Computed values

| Compound | Symmetry | Case | Functional | Result |
|---|---|---|---|---|
| ordered Hf0.5Zr0.5N | P-3m1 | scandium substituting for zirconium, on 1 of 8 sublattice sites | LDA | lattice constant a 3.119 Å; lattice constant c 10.75 Å; mean distance from the doped site to its 6 nearest neighbours 2.257 Å; change in volume per atom -0.373 % |
| LiAg3 | I4/mmm | nickel substituting for silver (site 1 of 2), x_Ni = 16.7% | PBEsol+SOC | density of states within about 0.4 eV of the Fermi level 0.374 states/eV per atom |